With ωB97M-V/SMD//B3LYP-D4, we obtain for the second transition state (TS2) in the mechanism by which HCl cleaves the Y–O bond of YCl2(H2O)-OY(OH)2(H2O) (a cluster representing Y2O3) in water (3 further explicit waters, etchant at 1 mol/L, its parts already together, a path on which the metal first binds the new group; at this point: Y-O breaks) a Y-O Wiberg bond order (bond to the leaving group) of 0.09, an intrinsic atomic orbital charge on the central Y of 1.16 e and an intrinsic atomic orbital charge on the leaving O of -0.84 e.